Calculated properties

Formula	Symmetry	System	Method	Magnetic-ion contribution to the states at the poorer edge of the DMFT gap (0 if there is no gap or a wide band sets it) [%]
Zr2VFe3	P63/mmc	double counting: fixed, bands: r2scan, kelvin: 600	r²SCAN+DMFT at 600 K with a fixed double counting	0.00
YFe2GeSi	I4mm	double counting: fixed, bands: r2scan, kelvin: 600	r²SCAN+DMFT at 600 K with a fixed double counting	0.00